Computed values

crystal & symmetry & functional & ΔH$_f$ [eV/atom] \\
\hline
SiB$_8$O$_8$F$_{12}$ & P1 & r²SCAN & -2.86 \\